Rb3Ce2NpS6 (C2/m) by r2SCAN+rVV10 => volume 29 Å³ per atom
Au₁₀ZnIn₆ (No. 12) by r2SCAN => volume 20 Å³ per atom
ScPd2Ga3 (P6/mmm) by r2SCAN => volume 16 Å³ per atom
NaTaF₆ (No. 225) by r2SCAN => volume 18 Å³ per atom
AcInSe₃ (No. 12) by r2SCAN+rVV10 => volume 30 Å³ per atom
Sc₂Pt₄GaSi₃ (No. 115) by r2SCAN => volume 16 Å³ per atom
Y₁₂ScIn₃ (No. 123) by r2SCAN => volume 30 Å³ per atom
MgCd₂NpO₆ (No. 14) by r2SCAN => volume 12 Å³ per atom
Ba₂In₃Ge₂ (No. 12) by r2SCAN => volume 30 Å³ per atom
TmBiCl₆ (No. 5) by r2SCAN+rVV10 => volume 30 Å³ per atom
Ag₃VS₄ (No. 31) by r2SCAN => volume 22 Å³ per atom
BeVF₄ (No. 63) by r2SCAN+U => volume 11 Å³ per atom
BaCa₂Pd₉ (No. 166) by r2SCAN => volume 19 Å³ per atom
MnPaPu₂O₈ (No. 35) by r2SCAN+U => volume 15 Å³ per atom
RbAgFe₂Br₈ (No. 147) by r2SCAN+U+rVV10 => volume 31 Å³ per atom
CsRb₂Al₃F₁₂ (No. 166) by r2SCAN => volume 15 Å³ per atom